## Ga2Al3BN6 in P3m1
PBE results
hole mass (harmonic mean over directions): 0.687 m_e

## BaHg2S7Si2 in #7
PW91 results
hole mass (harmonic mean over directions): 1.631 m_e